Computed values

| crystal | case | method | remark | shift in adsorption energy vs. the clean surface (positive if weaker) [eV] |
|---|---|---|---|---|
| atomic H on acac-precovered Rh(111) (2.5 acac/nm²) | 1.57 nm² cell, acac: acetylacetonate | rev-vdW-DF2 | this method missed its lab check on clean surfaces; the clean surface's cell may differ in width | 0.20 |
| PF3 adsorbed on Mo(110) with an I precoverage of 3.4 nm⁻² | A = 1.75 nm² | r²SCAN+rVV10//rev-vdW-DF2 | the same calculation in rev-vdW-DF2 missed its lab check on clean surfaces; the clean surface's cell may differ in width | -0.05 |
| AlH3(N(CH3)3) adsorbed on Al/Ni-terminated NiAl(110) precovered with 1.8 (Cp) per nm² | A = 1.64 nm² | r²SCAN+rVV10//rev-vdW-DF2 | the same calculation in rev-vdW-DF2 missed its lab check on clean surfaces; the clean surface's cell may differ in width | 0.14 |
| Ru(dmpd)2 adsorbed on Ru(0001) precovered with 7.5 NH per nm² | 1.59 nm² cell, dmpd: 2,4-dimethylpentadienyl | RPBE//rev-vdW-DF2 | the same calculation in rev-vdW-DF2 missed its lab check on clean surfaces; it binds differently on the clean surface | 0.47 |
| NH2(ad) on an Ir(111) slab preloaded with 3.1 acac ligands per nm² | 1.61 nm² cell, acac: acetylacetonate | optB88-vdW//rev-vdW-DF2 | the same calculation in rev-vdW-DF2 missed its lab check on clean surfaces; the layer rearranges into a lower form than its reference; the layer has a lower arrangement that the search missed; the search may have missed a lower arrangement of the layer; the clean surface's cell may differ in width | 0.70 |